First-principles data

| Compound | Space group | System | Method | Substitution energy E_sub [eV] |
|---|---|---|---|---|
| Ti3Cu4 | I4/mmm | Sc substituting for Ti (10-fold site), 1 in 15 | r²SCAN | -0.2 |